Relaxed structures from a DFT study of Re on Ga's site in InGaAs2 (P-4m2)

They can include metastable forms and reference structures, such as a clean host or a free molecule. Learned potentials proposed many of the starting structures, and made any amorphous part.

A periodic cell (As128Ga63In64Re), relaxed in DD-r2SCAN (8% exact exchange):
256
Lattice="-16.578 0 11.8196 16.578 0 11.8196 0 16.578 -11.8196" pbc="T T T"
As -0.002 14.503 -10.225
Ga -2.073 14.506 -8.864
Ga 2.072 14.513 -8.866
In -0.001 8.29 -5.911
In -4.145 12.433 -5.909
In -0.001 12.434 -5.911
In 4.144 12.434 -5.911
As 0 6.218 -4.317
As -4.145 10.361 -4.315
As -0.001 10.362 -4.316
As 4.144 10.362 -4.316
As -8.292 14.507 -4.314
As -4.147 14.505 -4.314
As 0.002 14.507 -4.318
As 4.142 14.507 -4.318
As 8.29 14.505 -4.315
Ga -2.069 6.217 -2.953
Ga 2.072 6.218 -2.956
Ga -6.217 10.361 -2.955
Ga -2.073 10.363 -2.956
Ga 2.072 10.362 -2.955
Ga 6.216 10.363 -2.956
Ga -10.365 14.505 -2.953
Ga -6.219 14.506 -2.953
Ga -2.074 14.509 -2.956
Ga 2.072 14.507 -2.955
Ga 6.217 14.509 -2.956
Ga 10.362 14.506 -2.953
As -2.073 8.29 -1.595
As 2.072 8.29 -1.595
As -6.217 12.433 -1.594
As -2.072 12.436 -1.596
As 2.072 12.434 -1.595
As 6.215 12.436 -1.596
In 0.003 -0.001 0.004
In -4.145 4.145 0.002
In 0.003 4.145 0.004
In 4.14 4.145 0.004
In -8.29 8.288 -0.001
In -4.145 8.289 0
In 0 8.289 -0.001
In 4.144 8.289 -0.001
In 8.288 8.289 0
In -8.29 12.434 0
In -4.145 12.434 -0.001
In 0 12.434 0
In 4.143 12.434 0
In 8.288 12.434 -0.001
In 12.433 12.434 0
As -4.139 2.072 1.595
As 0.063 2.072 1.633
As 4.08 2.072 1.633
As -8.29 6.217 1.595
As -4.146 6.218 1.595
As -0.002 6.22 1.595
As 4.145 6.22 1.595
As 8.289 6.218 1.595
As -12.434 10.361 1.594
As -8.29 10.361 1.594
As -4.145 10.362 1.594
As -0.001 10.361 1.594
As 4.144 10.361 1.594
As 8.288 10.362 1.594
As 12.433 10.361 1.594
As -12.433 14.503 1.595
As -8.289 14.505 1.595
As -4.145 14.505 1.595
As -0.001 14.506 1.595
As 4.144 14.506 1.595
As 8.288 14.505 1.595
As 12.432 14.505 1.595
Ga -6.213 2.072 2.958
Ga -2.066 2.072 2.957
Re 2.072 2.072 2.955
Ga 6.209 2.072 2.957
Ga -10.362 6.217 2.955
Ga -6.217 6.217 2.955
Ga -2.073 6.217 2.955
Ga 2.072 6.209 2.954
Ga 6.216 6.217 2.955
Ga 10.36 6.217 2.955
Ga -14.506 10.366 2.953
Ga -10.362 10.361 2.955
Ga -6.217 10.361 2.955
Ga -2.073 10.361 2.955
Ga 2.072 10.357 2.953
Ga 6.216 10.361 2.955
Ga 10.361 10.361 2.955
Ga 14.505 10.361 2.955
Ga -10.362 14.506 2.955
Ga -6.218 14.506 2.955
Ga -2.073 14.506 2.955
Ga 2.072 14.504 2.955
Ga 6.216 14.506 2.955
Ga 10.361 14.506 2.955
As -2.076 -0.001 4.315
As 2.072 0.064 4.277
As -6.217 4.145 4.317
As -2.076 4.146 4.315
As 2.072 4.081 4.277
As 6.219 4.146 4.315
As -10.362 8.289 4.315
As -6.218 8.289 4.316
As -2.074 8.289 4.315
As 2.072 8.282 4.316
As 6.217 8.289 4.316
As 10.361 8.289 4.317
As -14.506 12.44 4.316
As -10.361 12.433 4.315
As -6.217 12.434 4.316
As -2.073 12.434 4.315
As 2.072 12.43 4.315
As 6.217 12.434 4.315
As 10.36 12.434 4.316
As 14.504 12.433 4.315
In -8.29 0 5.91
In -4.145 0 5.912
In -0.001 0.004 5.907
In 4.145 0.004 5.907
In 8.289 0 5.912
In -12.434 4.144 5.91
In -8.29 4.144 5.91
In -4.146 4.144 5.912
In -0.001 4.14 5.907
In 4.145 4.14 5.907
In 8.289 4.144 5.912
In 12.434 4.144 5.911
In -12.434 8.29 5.909
In -8.29 8.288 5.911
In -4.145 8.289 5.91
In -0.001 8.289 5.909
In 4.144 8.289 5.909
In 8.288 8.289 5.91
In 12.433 8.288 5.911
In -8.29 12.433 5.91
In -4.145 12.434 5.911
In -0.001 12.432 5.909
In 4.144 12.432 5.909
In 8.288 12.434 5.911
As -12.435 2.072 7.505
As -8.29 2.072 7.505
As -4.146 2.072 7.505
As -0.003 2.072 7.506
As 4.146 2.072 7.506
As 8.289 2.072 7.505
As 12.434 2.072 7.505
As -12.435 6.218 7.503
As -8.292 6.216 7.506
As -4.147 6.217 7.505
As 0.002 6.216 7.502
As 4.142 6.216 7.502
As 8.29 6.217 7.505
As 12.435 6.216 7.506
As -8.289 10.361 7.504
As -4.145 10.361 7.504
As -0.001 10.36 7.504
As 4.144 10.36 7.504
As 8.289 10.361 7.504
As -4.143 14.507 7.506
As 0 14.505 7.503
As 4.143 14.505 7.503
Ga -14.506 2.072 8.867
Ga -10.363 2.072 8.865
Ga -6.218 2.072 8.866
Ga -2.074 2.072 8.866
Ga 2.072 2.072 8.862
Ga 6.217 2.072 8.866
Ga 10.361 2.072 8.866
Ga 14.506 2.072 8.865
Ga -10.365 6.217 8.866
Ga -6.219 6.217 8.866
Ga -2.074 6.213 8.863
Ga 2.072 6.215 8.865
Ga 6.217 6.213 8.864
Ga 10.362 6.217 8.866
Ga -6.217 10.361 8.865
Ga -2.073 10.36 8.864
Ga 2.072 10.36 8.864
Ga 6.216 10.36 8.864
Ga -2.07 14.505 8.866
Ga 2.072 14.505 8.864
As -10.363 0.002 10.228
As -6.218 0 10.226
As -2.074 0.001 10.227
As 2.072 0.001 10.225
As 6.217 0.001 10.227
As 10.361 0 10.226
As -14.506 4.147 10.223
As -10.363 4.142 10.228
As -6.218 4.144 10.226
As -2.074 4.144 10.227
As 2.072 4.144 10.225
As 6.217 4.144 10.227
As 10.361 4.144 10.226
As 14.506 4.142 10.228
As -10.362 8.29 10.225
As -6.217 8.289 10.226
As -2.072 8.287 10.224
As 2.071 8.288 10.225
As 6.215 8.287 10.224
As 10.36 8.289 10.226
As -6.218 12.433 10.226
As -2.073 12.432 10.225
As 2.072 12.433 10.224
As 6.216 12.432 10.225
As 2.072 16.576 10.223
In -12.438 -0.001 11.823
In -8.29 -0.001 11.821
In -4.146 0 11.821
In 0 0 11.819
In 4.143 0 11.819
In 8.29 0 11.821
In 12.433 -0.001 11.821
In -8.29 4.145 11.821
In -4.146 4.145 11.821
In 0 4.145 11.819
In 4.143 4.145 11.819
In 8.29 4.145 11.821
In -4.145 8.288 11.819
In 0 8.288 11.819
In 4.143 8.288 11.819
In -0.001 12.433 11.818
In 4.144 12.433 11.818
As -8.296 2.072 13.414
As -4.149 2.072 13.415
As -0.002 2.072 13.414
As 4.145 2.072 13.414
As 8.292 2.072 13.415
As -4.145 6.217 13.414
As -0.001 6.217 13.414
As 4.144 6.217 13.414
As -0.001 10.361 13.413
Ga -6.222 2.072 14.777
Ga -2.075 2.072 14.775
Ga 2.072 2.072 14.775
Ga 6.218 2.072 14.775
Ga -2.073 6.217 14.775
Ga 2.071 6.218 14.774
As -10.359 -0.001 16.135
As -6.217 0 16.136
As -2.073 0 16.135
As 2.072 -0.001 16.135
As 6.216 0 16.135
As 10.361 0 16.136
As -6.217 4.145 16.136
As -2.073 4.144 16.135
As 2.071 4.145 16.135
As 6.216 4.144 16.135
As -2.073 8.289 16.135
As 2.071 8.293 16.134
In -4.144 0.001 17.73
In -0.001 0 17.73
In 4.144 0 17.73
In -0.001 4.144 17.73
As 0 2.072 19.324
As -2.072 0.002 22.048

A periodic cell (As128Ga63In64Re, charge +1, net moment 1 μB), relaxed in r2SCAN:
256
Lattice="-16.6121 0 11.8449 16.6121 0 11.8449 0 16.6121 -11.8449" pbc="T T T"
As -0.007 14.532 -10.248
As -2.081 16.606 -7.518
In -0.003 12.454 -5.929
As -0.001 6.23 -4.327
As -4.154 10.382 -4.324
As 0 10.383 -4.326
As 4.152 10.383 -4.325
As -8.311 14.539 -4.319
As -4.157 14.533 -4.321
As 0.006 14.532 -4.331
As 4.146 14.532 -4.331
As 8.309 14.532 -4.321
Ga -2.071 6.232 -2.958
Ga -6.23 10.383 -2.961
Ga -2.078 10.387 -2.965
Ga 2.076 10.387 -2.966
Ga 6.23 10.387 -2.965
Ga -6.235 14.535 -2.957
Ga -2.08 14.542 -2.964
Ga 2.076 14.539 -2.959
Ga 6.232 14.542 -2.964
Ga 10.387 14.535 -2.957
As -2.08 8.309 -1.601
As 2.076 8.308 -1.604
As -6.23 12.458 -1.598
As -2.074 12.463 -1.603
As 2.076 12.461 -1.601
As 6.226 12.463 -1.603
In -4.159 4.155 0.007
In 0.009 4.172 -0.013
In 4.142 4.172 -0.013
In -4.155 8.309 0
In -0.001 8.312 -0.01
In 4.153 8.312 -0.01
In 8.307 8.309 0
In -8.305 12.456 0
In -4.152 12.461 -0.002
In 0 12.46 -0.002
In 4.152 12.46 -0.002
In 8.304 12.462 -0.002
In 12.457 12.456 0
In -12.47 16.593 -0.013
In -8.302 16.61 0.007
In 12.454 16.61 0.007
As -4.148 2.076 1.602
As 0.064 2.076 1.65
As -8.307 6.23 1.6
As -4.157 6.232 1.6
As -0.007 6.233 1.597
As 4.159 6.233 1.597
As 8.309 6.233 1.6
As -12.458 10.384 1.597
As -8.306 10.38 1.597
As -4.154 10.385 1.597
As -0.002 10.381 1.597
As 4.154 10.381 1.597
As 8.306 10.385 1.597
As 12.458 10.38 1.597
As -12.453 14.532 1.597
As -8.304 14.532 1.6
As -4.154 14.535 1.6
As -0.001 14.533 1.6
As 4.153 14.533 1.6
As 8.305 14.535 1.6
As 12.455 14.533 1.6
As 4.087 2.076 1.65
Ga 2.076 6.237 2.942
Ga -14.536 14.528 2.942
Ga -6.228 2.077 2.969
Ga -2.085 2.076 2.981
Re 2.075 2.076 2.962
Ga 6.236 2.076 2.981
Ga -10.382 6.23 2.962
Ga -6.232 6.232 2.964
Ga -2.084 6.236 2.962
Ga 6.236 6.237 2.962
Ga 10.384 6.232 2.964
Ga -10.381 10.38 2.959
Ga -6.23 10.382 2.962
Ga -2.079 10.385 2.959
Ga 2.076 10.381 2.954
Ga 6.231 10.385 2.959
Ga 10.382 10.383 2.962
Ga 14.533 10.38 2.959
Ga -10.376 14.528 2.962
Ga -6.228 14.533 2.964
Ga -2.078 14.535 2.961
Ga 2.076 14.533 2.96
Ga 6.23 14.535 2.961
Ga 10.38 14.533 2.964
Ga 14.528 14.529 2.962
As 2.076 0.065 4.274
As 2.076 4.088 4.274
As -6.229 4.154 4.326
As -2.081 4.159 4.326
As 6.233 4.159 4.326
As -10.382 8.306 4.324
As -6.232 8.306 4.326
As -2.08 8.309 4.323
As 2.076 8.3 4.321
As 6.232 8.309 4.323
As 10.384 8.307 4.326
As -14.536 12.465 4.321
As -10.38 12.456 4.323
As -6.228 12.459 4.326
As -2.078 12.459 4.323
As 2.076 12.454 4.323
As 6.23 12.459 4.323
As 10.38 12.459 4.326
As 14.532 12.456 4.323
As -10.38 16.606 4.326
As 2.076 16.61 4.322
In -8.308 0 5.925
In -4.16 -0.001 5.933
In -0.02 0.01 5.936
In 4.172 0.01 5.936
In 8.312 -0.001 5.933
In -0.02 4.143 5.936
In 4.172 4.143 5.936
In -8.308 4.153 5.925
In -4.16 4.154 5.933
In 8.312 4.154 5.933
In 12.46 4.153 5.925
In -12.459 8.308 5.92
In -8.309 8.305 5.926
In -4.156 8.308 5.923
In -0.003 8.311 5.916
In 4.154 8.311 5.916
In 8.308 8.308 5.923
In 12.461 8.305 5.925
In 16.611 8.308 5.919
In -12.458 12.454 5.916
In -8.304 12.457 5.923
In -4.151 12.46 5.925
In -0.001 12.457 5.919
In 4.153 12.457 5.919
In 8.303 12.461 5.925
In 12.456 12.458 5.923
As -12.458 2.076 7.517
As -8.309 2.076 7.524
As -4.157 2.077 7.527
As 0 2.076 7.535
As 4.151 2.076 7.535
As 8.308 2.076 7.527
As 12.461 2.076 7.524
As -12.459 6.23 7.518
As -8.311 6.226 7.526
As -4.157 6.233 7.524
As 0.006 6.233 7.514
As 4.146 6.233 7.514
As 8.309 6.233 7.524
As 12.463 6.227 7.526
As -8.306 10.382 7.521
As -4.154 10.383 7.521
As 0 10.382 7.519
As 4.152 10.382 7.519
As 8.306 10.383 7.521
As -4.149 14.538 7.526
As -0.001 14.535 7.518
As 4.153 14.535 7.518
Ga -10.387 2.076 8.882
Ga -6.235 2.076 8.889
Ga -2.086 2.076 8.895
Ga 2.076 2.076 8.899
Ga 6.238 2.077 8.894
Ga 10.387 2.076 8.889
Ga -14.536 6.238 8.874
Ga -10.39 6.232 8.887
Ga -6.235 6.23 8.888
Ga -2.08 6.223 8.881
Ga 2.076 6.226 8.886
Ga 6.232 6.223 8.881
Ga 10.386 6.23 8.888
Ga -6.23 10.383 8.884
Ga -2.078 10.378 8.88
Ga 2.076 10.378 8.879
Ga 6.23 10.378 8.88
Ga -2.071 14.533 8.887
Ga 2.076 14.527 8.874
Ga 6.223 14.533 8.887
As -6.231 0 10.249
As 6.229 0 10.25
As 10.383 0 10.249
As -14.536 4.152 10.233
As -6.231 4.153 10.249
As 6.229 4.153 10.25
As 10.382 4.153 10.249
As -10.38 8.309 10.244
As -6.23 8.307 10.247
As -2.074 8.302 10.242
As 2.076 8.304 10.244
As 6.226 8.302 10.242
As 10.382 8.307 10.247
As -6.23 12.458 10.247
As -2.08 12.456 10.244
As 2.076 12.456 10.241
As 6.232 12.456 10.244
As -10.38 0.007 10.254
As -2.078 -0.001 10.25
As 2.076 -0.002 10.251
As -10.38 4.146 10.254
As 14.531 4.146 10.254
As -2.078 4.153 10.25
As 2.076 4.154 10.251
In -4.156 -0.001 11.849
In -0.001 -0.001 11.849
In 4.153 -0.001 11.849
In 8.308 -0.001 11.848
In -4.156 4.154 11.849
In -0.001 4.154 11.849
In 4.153 4.154 11.849
In 8.307 4.154 11.849
In -4.152 8.304 11.843
In 0 8.305 11.843
In 4.152 8.305 11.843
In 8.304 8.303 11.842
In -0.001 12.453 11.835
In 4.153 12.453 11.835
In 0.009 16.593 11.832
In -8.302 4.155 11.852
As -8.313 2.076 13.447
As -4.159 2.076 13.445
As -0.002 2.076 13.445
As 4.154 2.076 13.445
As 8.31 2.076 13.445
As -4.153 6.23 13.445
As -0.001 6.232 13.445
As 4.153 6.232 13.445
As -0.002 10.384 13.442
Ga -6.232 2.076 14.814
Ga -2.08 2.076 14.808
Ga 2.076 2.076 14.806
Ga 6.232 2.076 14.808
Ga -2.078 6.23 14.806
Ga 2.076 6.232 14.805
Ga 2.076 10.384 14.799
As -6.232 -0.001 16.171
As -2.079 -0.001 16.167
As 6.231 0 16.167
As 10.383 -0.001 16.171
As -6.232 4.154 16.171
As -2.079 4.153 16.167
As 2.076 4.154 16.167
As 6.231 4.153 16.168
As -2.078 8.306 16.168
As 2.076 8.311 16.168
In -4.152 0 17.769
In -0.002 -0.001 17.763
In 4.153 -0.001 17.763
In -0.002 4.154 17.763
In 4.153 4.154 17.763
As -0.002 2.076 19.361
Ga -2.074 2.076 20.727
Ga 2.076 2.076 20.714
As -2.081 0.007 22.099
As 2.076 0.001 22.078

A periodic cell (As128Ga63In64Re), relaxed in r2SCAN:
256
Lattice="-16.6121 0 11.8449 16.6121 0 11.8449 0 16.6121 -11.8449" pbc="T T T"
As -0.002 14.532 -10.245
Ga -2.077 14.536 -8.883
Ga 2.076 14.544 -8.884
In -0.001 8.308 -5.923
In -4.153 12.459 -5.922
In -0.001 12.459 -5.924
In 4.153 12.459 -5.924
As 0 6.231 -4.325
As -4.154 10.383 -4.324
As -0.001 10.383 -4.324
As 4.152 10.383 -4.324
As -8.309 14.537 -4.322
As -4.155 14.535 -4.323
As 0.002 14.536 -4.326
As 4.15 14.536 -4.326
As 8.307 14.535 -4.323
Ga -2.074 6.23 -2.96
Ga 2.076 6.231 -2.962
Ga -6.23 10.383 -2.961
Ga -2.077 10.384 -2.962
Ga 2.076 10.383 -2.962
Ga 6.229 10.384 -2.962
Ga -10.387 14.535 -2.96
Ga -6.232 14.536 -2.96
Ga -2.078 14.539 -2.962
Ga 2.076 14.537 -2.961
Ga 6.23 14.539 -2.962
Ga 10.383 14.536 -2.96
As -2.078 8.308 -1.599
As 2.076 8.307 -1.599
As -6.23 12.459 -1.598
As -2.076 12.461 -1.6
As 2.076 12.46 -1.599
As 6.228 12.461 -1.6
In 0.003 0 0.004
In -4.154 4.154 0.002
In 0.003 4.153 0.004
In 4.148 4.153 0.004
In -8.307 8.305 -0.001
In -4.154 8.306 0
In -0.001 8.306 -0.002
In 4.152 8.306 -0.002
In 8.305 8.306 0
In -8.307 12.459 0
In -4.153 12.46 -0.001
In 0 12.46 0
In 4.152 12.46 0
In 8.305 12.46 0
In 12.458 12.459 0
As -4.147 2.077 1.599
As 0.069 2.077 1.64
As 4.083 2.076 1.64
As -8.307 6.23 1.599
As -4.154 6.231 1.599
As -0.002 6.233 1.6
As 4.154 6.233 1.599
As 8.306 6.23 1.599
As -12.459 10.383 1.598
As -8.307 10.382 1.598
As -4.154 10.383 1.598
As -0.001 10.382 1.598
As 4.153 10.382 1.598
As 8.305 10.383 1.598
As 12.459 10.382 1.598
As -12.459 14.532 1.599
As -8.306 14.535 1.599
As -4.154 14.535 1.599
As -0.001 14.536 1.599
As 4.152 14.536 1.599
As 8.305 14.535 1.599
As 12.458 14.535 1.599
Ga -6.226 2.077 2.964
Ga -2.069 2.077 2.962
Re 2.076 2.077 2.962
Ga 6.22 2.077 2.962
Ga -10.383 6.23 2.961
Ga -6.23 6.23 2.961
Ga -2.077 6.229 2.962
Ga 2.076 6.221 2.961
Ga 6.229 6.229 2.961
Ga 10.382 6.23 2.961
Ga -14.536 10.387 2.959
Ga -10.383 10.383 2.962
Ga -6.23 10.383 2.961
Ga -2.077 10.382 2.962
Ga 2.076 10.378 2.959
Ga 6.229 10.382 2.962
Ga 10.382 10.383 2.961
Ga 14.535 10.383 2.962
Ga -10.383 14.536 2.961
Ga -6.231 14.536 2.961
Ga -2.077 14.536 2.961
Ga 2.076 14.534 2.961
Ga 6.229 14.536 2.962
Ga 10.382 14.535 2.961
As -2.08 -0.001 4.323
As 2.076 0.07 4.283
As 2.076 4.083 4.283
As -6.23 4.154 4.325
As -2.08 4.154 4.324
As 6.232 4.154 4.324
As -10.383 8.306 4.324
As -6.23 8.306 4.325
As -2.078 8.307 4.324
As 2.076 8.299 4.324
As 6.23 8.307 4.324
As 10.382 8.306 4.325
As -14.536 12.466 4.324
As -10.382 12.459 4.324
As -6.23 12.459 4.325
As -2.078 12.459 4.324
As 2.076 12.455 4.323
As 6.229 12.459 4.324
As 10.382 12.459 4.325
As 14.534 12.459 4.324
In -8.308 0 5.923
In -4.154 0 5.925
In -0.001 0.004 5.919
In 4.153 0.004 5.919
In 8.306 0 5.925
In -0.001 4.149 5.919
In 4.153 4.149 5.919
In -12.46 4.153 5.923
In -8.308 4.153 5.923
In -4.154 4.153 5.925
In 8.306 4.153 5.925
In 12.459 4.153 5.923
In -12.459 8.308 5.921
In -8.307 8.305 5.924
In -4.153 8.306 5.923
In -0.001 8.306 5.921
In 4.153 8.306 5.921
In 8.305 8.306 5.923
In 12.459 8.305 5.924
In -8.307 12.459 5.923
In -4.153 12.46 5.923
In -0.001 12.458 5.921
In 4.153 12.458 5.921
In 8.305 12.46 5.924
As -12.46 2.077 7.522
As -8.307 2.077 7.522
As -4.154 2.077 7.522
As -0.003 2.077 7.524
As 4.155 2.077 7.524
As 8.306 2.077 7.523
As 12.459 2.077 7.522
As -12.461 6.231 7.52
As -8.309 6.228 7.523
As -4.155 6.23 7.522
As 0.002 6.229 7.519
As 4.15 6.229 7.519
As 8.307 6.23 7.522
As 12.461 6.228 7.523
As -8.306 10.383 7.521
As -4.154 10.383 7.521
As -0.001 10.382 7.521
As 4.152 10.382 7.521
As 8.306 10.383 7.521
As -4.152 14.537 7.523
As 0 14.534 7.52
As 4.152 14.534 7.52
Ga -14.536 2.077 8.886
Ga -10.384 2.077 8.884
Ga -6.231 2.077 8.885
Ga -2.078 2.077 8.885
Ga 2.076 2.077 8.881
Ga 6.23 2.077 8.885
Ga 10.383 2.077 8.885
Ga 14.536 2.077 8.884
Ga -10.387 6.23 8.885
Ga -6.232 6.23 8.885
Ga -2.078 6.226 8.883
Ga 2.076 6.228 8.884
Ga 6.23 6.226 8.883
Ga 10.383 6.23 8.885
Ga -6.23 10.383 8.884
Ga -2.077 10.381 8.883
Ga 2.076 10.382 8.883
Ga 6.229 10.381 8.883
Ga -2.074 14.535 8.885
Ga 2.076 14.534 8.883
As -10.384 0.002 10.249
As -6.231 0 10.247
As -2.078 0.001 10.248
As 2.076 0.001 10.246
As 6.23 0.001 10.248
As 10.383 0 10.247
As -14.536 4.155 10.244
As -10.384 4.151 10.249
As -6.231 4.153 10.247
As -2.078 4.152 10.248
As 2.076 4.152 10.246
As 6.23 4.152 10.248
As 10.383 4.153 10.247
As 14.536 4.151 10.249
As -10.383 8.308 10.246
As -6.23 8.306 10.247
As -2.076 8.304 10.245
As 2.076 8.305 10.246
As 6.228 8.304 10.245
As 10.382 8.306 10.247
As -6.23 12.459 10.247
As -2.078 12.458 10.246
As 2.076 12.458 10.245
As 6.229 12.458 10.246
As 2.076 16.61 10.244
In -12.464 0 11.849
In -8.307 0 11.847
In -4.155 0 11.846
In 0 0 11.845
In 4.152 0 11.845
In 8.307 0 11.846
In 12.459 0 11.847
In -8.307 4.154 11.847
In -4.155 4.153 11.846
In 0 4.153 11.845
In 4.152 4.153 11.845
In 8.307 4.153 11.846
In -4.153 8.306 11.844
In 0 8.305 11.845
In 4.152 8.305 11.845
In -0.001 12.459 11.843
In 4.152 12.459 11.843
As -8.314 2.077 13.444
As -4.158 2.077 13.445
As -0.002 2.077 13.444
As 4.153 2.077 13.444
As 8.309 2.077 13.445
As -4.154 6.23 13.444
As -0.001 6.229 13.444
As 4.152 6.229 13.444
As -0.001 10.383 13.443
Ga -6.235 2.077 14.809
Ga -2.079 2.077 14.807
Ga 2.076 2.077 14.806
Ga 6.231 2.077 14.807
Ga -2.077 6.23 14.806
Ga 2.076 6.231 14.806
As -10.38 -0.001 16.168
As -6.23 0 16.17
As -2.077 0 16.169
As 2.076 -0.001 16.169
As 6.229 0 16.169
As 10.382 0 16.17
As -6.23 4.154 16.17
As -2.077 4.153 16.169
As 2.076 4.154 16.169
As 6.229 4.153 16.169
As -2.078 8.306 16.168
As 2.076 8.31 16.168
In -4.153 0 17.768
In -0.001 0 17.768
In 4.152 0 17.768
In -0.001 4.153 17.768
As 0 2.077 19.366
As -2.076 0.002 22.094
